| formula | symmetry | theory | result |
|---|---|---|---|
| monoclinic Cs2PrSmS4 | P2/m | r²SCAN+rVV10 | hole mass (along a) 0.75 m_e; hole mass (along b) 0.75 m_e; hole mass (normal to the ab plane) 3.9 m_e |
| triclinic HgPSeS2 | P-1 | r²SCAN+rVV10 | hole mass (at 18° from a) 0.56 m_e; hole mass (at 22° from [01−1]) 1.2 m_e; hole mass (at 14° from the normal to the ac plane) 2.2 m_e |
| monoclinic NaPaGeO5 | C2/c | r2SCAN | hole mass (at 4° from c) 1.0 m_e; hole mass (along b) 3.7 m_e; hole mass (at 4° from the normal to the bc plane) 21 m_e |
| hexagonal SrTa4O11 | P6_322 | r2SCAN | hole mass (in the ab plane) 3.1 m_e; hole mass (along c) 8.7 m_e |
| monoclinic NaCrCl4 | C2/c | r²SCAN+U+rVV10 | hole mass (at 18° from the normal to the bc plane) 5.6 m_e; hole mass (across that direction) 2.7 m_e |
| hexagonal Mg3TcH7 | P6_3/mmc | r2SCAN | hole mass (in the ab plane) 4.3 m_e; hole mass (along c) 4.7 m_e |
| Rb3Ca2PbBr9 | P-3m1 | r²SCAN+rVV10 | hole mass (in the ab plane) 4.0 m_e; hole mass (along c) 14 m_e |
| triclinic MnVF6 | P-1 | r²SCAN+U | hole mass (at 16° from b) 5.9 m_e; hole mass (at 15° from [10−1]) 6.2 m_e; hole mass (at 3° from [1−11]) 19 m_e |
| orthorhombic PaRuV2O8 | Cmmm | r²SCAN+U | hole mass (along b) 0.94 m_e; hole mass (along a) 4.0 m_e; hole mass (along c) 5.6 m_e |
| trigonal BiSbTeO6 | P-31c | r2SCAN | hole mass (in the ab plane) 1.6 m_e; hole mass (along c) 0.84 m_e |
| monoclinic In3AsP2 | Cc | r²SCAN+rVV10 | hole mass (at 7° from the normal to the ab plane) 0.40 m_e; hole mass (at 7° from a) 0.50 m_e; hole mass (along b) 0.53 m_e |
| orthorhombic SbOF3 | Immm | r²SCAN+rVV10 | hole mass (along a) 1.9 m_e |
| monoclinic KCoSnO4 | P2/m | r²SCAN+U | hole mass (at 8° from a) 1.4 m_e; hole mass (along b) 3.2 m_e; hole mass (at 8° from the normal to the ab plane) 12 m_e |
| C16H12CdO5 | P2/c | r²SCAN+rVV10 | hole mass (along c) 1.4 m_e; hole mass (along b) 3.6 m_e; hole mass (along a) 31 m_e |
| monoclinic K2Be3Se4 | P2/c | r2SCAN | hole mass (along b) 1.0 m_e; hole mass (at 2° from c) 1.1 m_e; hole mass (at 2° from the normal to the bc plane) 3.9 m_e |
| orthorhombic La2CuTiS5 | Cmc2_1 | r2SCAN | hole mass (along a) 1.5 m_e; hole mass (along c) 11 m_e |
| La2ZnSnS5 | Cmc21 | r2SCAN | hole mass (along c) 0.85 m_e; hole mass (along a) 1.1 m_e; hole mass (along b) 1.2 m_e |
| triclinic C10H10N2O4 | P-1 | r²SCAN+rVV10 | hole mass (at 14° from [1−10]) 8.0 m_e; hole mass (at 14° from the normal to the ab plane) 16 m_e; hole mass (at 8° from [110]) 19 m_e |
| rhombohedral Mn2Fe3V(PO4)6 | R3 | r²SCAN+U | hole mass (in the ab plane) 12 m_e; hole mass (along c) 2.5 m_e |
| monoclinic Mn2O(PO4) | C2/c | r²SCAN+U | hole mass (at 4° from the normal to the ab plane) 2.7 m_e; hole mass (at 4° from a) 3.3 m_e; hole mass (along b) 6.7 m_e |
| Cs2MoO2F4 | Cmc21 | r2SCAN | hole mass (along a) 11 m_e; hole mass (along c) 20 m_e |
| monoclinic CuAs2 | P2_1/c | r2SCAN | hole mass (along b) 0.32 m_e; hole mass (at 9° from the normal to the bc plane) 0.34 m_e; hole mass (at 9° from c) 0.76 m_e |
| tetragonal NaTlCdF6 | P4_2nm | r2SCAN | hole mass (in the ab plane) 2.5 m_e; hole mass (along c) 6.8 m_e |
| Cs2TlSb | Imm2 | r²SCAN+rVV10 | hole mass (along c) 0.64 m_e; hole mass (along a) 0.84 m_e; hole mass (along b) 3.5 m_e |